{"compound": "Ba3P14", "space_group": "P-1", "method": "r2SCAN+rVV10", "E_form [eV atom⁻¹]": -0.56}
{"compound": "KHTeO4", "space_group": "C2/c", "method": "r²SCAN", "shear modulus G [GPa]": 27, "Young modulus [GPa]": 70}
{"compound": "cubic lead rhenium technetium oxide (Pb2ReTcO6)", "space_group": "Fm-3m", "method": "r²SCAN", "E_form [eV atom⁻¹]": -1.44}
{"compound": "trigonal Gd-Mg-Bi compound GdMg5Bi4", "space_group": "P-3m1", "method": "r2SCAN+rVV10", "compression modulus [GPa]": 44}
{"compound": "K2Ag4Cr3O12", "space_group": "P1", "system": "no spin", "method": "r2SCAN+U", "calculated density [g/cm^3]": 4.29}
{"compound": "Cs4Pb2Sn3", "space_group": "P21", "method": "r²SCAN", "net magnetic moment μ [μB/atom]": 0.00}
{"compound": "rhombohedral Co4GeSi3", "space_group": "R3", "method": "GGA-PBE", "computed band gap Eg [eV]": 0.00}
{"compound": "orthorhombic indium aluminum phosphide (InAlP2)", "space_group": "Pna21", "method": "r2SCAN+rVV10", "net magnetic moment μ [μB/atom]": 0.00}
{"compound": "LuBiCl6", "space_group": "Pmn21", "method": "r2SCAN+rVV10", "calculated density [g/cm^3]": 5.16, "cohesion energy [eV atom⁻¹]": 3.76}
{"compound": "orthorhombic titanium cobalt phosphide (TiCoP)", "space_group": "Pnma", "system": "double counting: fixed, kelvin: 600", "method": "PBEsol+DMFT at 600 K with a fixed double counting, paramagnetic", "charge gap of the paramagnetic DMFT solution [eV]": 0.0, "mass enhancement m*/m from DFT+DMFT": 1.3, "Sommerfeld coefficient γ per formula unit from DMFT [mJ/(mol K²)]": 1.5, "max. long-lived local moment mz (DMFT, PM phase) [μB]": 0.1, "maximum DMFT instantaneous local moment √⟨m_z²⟩ [μB]": 1.62}
{"compound": "tetragonal silver gallium iodide (AgGaI4)", "space_group": "I-4", "method": "r2SCAN+rVV10", "average volume per atom [A^3/atom]": 38.3}
{"compound": "triclinic samarium nickel oxide (Sm4Ni4O11)", "space_group": "P-1", "method": "r2SCAN+U", "E_form [eV atom⁻¹]": -2.51}